First-principles data

amorphous InGaZnO4, O atom (bonded to 3 In and 1 Zn; 3.19 Å from the defect) at interstitial H (charge -1; as a hydroxyl; nearest metals Zn at 2.4 Å, Zn at 2.4 Å, Zn at 2.4 Å, Zn at 2.9 Å and Zn at 3.0 Å) / DFT-r2SCAN (remark: such values missed their lab check; a learned potential made the glass; metals trap two of the electrons, and in HSE06 such forms are almost never as stable as charge +1; includes a lasting rearrangement of the glass; the sign means little, as η is near 1) / quadrupole coupling C_Q of ¹⁷O 2.86 MHz / field-gradient asymmetry η 0.98